{"compound": "orthorhombic ScFe2CP", "space_group": "No. 63", "method": "GGA-PBEsol", "electronic density of states near the Fermi level (within about 0.4 eV) [states/eV per atom]": 0.594}
{"compound": "trigonal HfTiGe", "space_group": "No. 157", "system": "Ta dopant on a Hf site (Ta_Hf), 1-in-9 replacement", "method": "HSE06", "electronic density of states near the Fermi level (within about 0.4 eV) [states/eV per atom]": 0.366}
{"compound": "cubic Ca6TaO8", "space_group": "No. 225", "system": "Sb dopant on a Ca site (Sb_Ca), 8.33% Sb-doped", "method": "BEEF-vdW", "electronic density of states near the Fermi level (within about 0.4 eV) [states/eV per atom]": 0.076}
{"compound": "trigonal Hf3ZrBi2As2", "space_group": "No. 156", "system": "Pb dopant on an As site (Pb_As) (next to 6 Hf), 1-in-8 replacement", "method": "HSE06", "electronic density of states near the Fermi level (within about 0.4 eV) [states/eV per atom]": 0.285}
{"compound": "Ti5TaC5", "space_group": "P-1", "system": "neutral Ta-on-Ti antisite (site 2 of 3), 33-atom cell", "method": "GGA-PBEsol", "remark": "doubtful: it relaxed to a cell whose proportions differ from the given one's by over 8%", "electronic density of states near the Fermi level (within about 0.4 eV) [states/eV per atom]": 0.360}
{"compound": "orthorhombic TiCo", "space_group": "No. 62", "system": "neutral vacancy on the Ti sublattice (V_Ti), periodic cell with 32 atoms", "method": "r²SCAN+rVV10", "electronic density of states near the Fermi level (within about 0.4 eV) [states/eV per atom]": 0.852}
{"compound": "monoclinic SnGe", "space_group": "No. 8", "method": "HSE06", "electronic density of states near the Fermi level (within about 0.4 eV) [states/eV per atom]": 0.044}
{"compound": "monoclinic Co2PtCu12Al", "space_group": "No. 12", "method": "r²SCAN", "electronic density of states near the Fermi level (within about 0.4 eV) [states/eV per atom]": 0.350, "spin polarization P close to the Fermi level [%]": -16.08, "largest local magnetic moment (spin contribution) [μ_B]": 1.919}
{"compound": "tetragonal In2GeSTe2", "space_group": "No. 107", "system": "O dopant on a S site (O_S), 1-in-5 replacement", "method": "HSE06", "electronic density of states near the Fermi level (within about 0.4 eV) [states/eV per atom]": 0.246}
{"compound": "tetragonal Y2SiSe", "space_group": "No. 123", "system": "neutral vacancy on the Y sublattice (V_Y) (next to 2 Se and 4 Si), periodic cell with 32 atoms", "method": "GGA-PBEsol", "electronic density of states near the Fermi level (within about 0.4 eV) [states/eV per atom]": 0.351}
{"compound": "cubic TiNbCo6", "space_group": "No. 225", "system": "neutral H in an interstitial position (H_i), periodic cell with 32 atoms", "method": "optB86b-vdW", "electronic density of states near the Fermi level (within about 0.4 eV) [states/eV per atom]": 1.152}
{"compound": "triclinic TaMo3Se7Te", "space_group": "No. 1", "method": "rVV10", "electronic density of states near the Fermi level (within about 0.4 eV) [states/eV per atom]": 0.391}